Computed values

HLE16 run on RbMo3Se3 in P63/m, (0001) surface, 8.9 Å film finished: VBM depth below vacuum = 5.16 eV
r2SCAN+rVV10 run on V₂CoPd (110) in P4/mmm, 3.7 Å film finished: average DOS within approximately ±0.2 eV of the Fermi level = 1.407 states/eV per atom
r2SCAN meta-GGA run on SnSi₅ in P1 finished: a-axis length = 3.973 Å, unit cell dimension b = 7.967 Å, cell parameter along the c axis = 8.918 Å
MS-PBEl run on ordered In₀.₂₅Ga₀.₇₅P₀.₅As₀.₅ in P-4m2, point defect N_P, 1 in 8 (remark: doubtful: it includes the strain energy of another functional's geometry) finished: ΔE_sub = 1.67 eV
DFT-LDA run on Ag25Ge2 in Immm, close pair (remark: doubtful) finished: average DOS within approximately ±0.4 eV of the Fermi level = 0.243 states/eV per atom
LDA+U run on LiCrBr4 in P2/m finished: hole conductivity effective mass (directional harmonic mean) = 1.211 m₀, largest atomic spin magnetic moment = 3.212 μ_B
r2SCAN meta-GGA run on ordered SrBa₁.₅Ca₀.₅NSb in Fmmm finished: average distance from Ba to its 2 nearest neighbors = 2.743 Å
HSE06 hybrid DFT run on Mg₂GeSe₄ in I-42m finished: calculated band-gap energy = 3.13 eV [experimental value: Mg2GeSe4 (orthorhombic, Pnma): band gap = 2.02 eV (single crystal)]
HSE06 hybrid DFT run on Rh₇In₃ (110) in C2/m, 7.7 Å film finished: work function Φ = 4.52 eV
HSE06 hybrid DFT run on Fe₅Pt in R-3m (remark: not the ground state) finished: magnetic moment per atom = 2.62 μB per atom
TM run on cubic Laves phase Mg₂Th, point defect La_Th, 1 in 8 finished: average DOS within approximately ±0.4 eV of the Fermi level = 0.973 states/eV per atom
MACE-MPA-0 (machine-learned potential) run on Pt₂NiGe₄ (11-20) in R-3m, 7.8 Å film finished: surface energy = 0.91 J/m²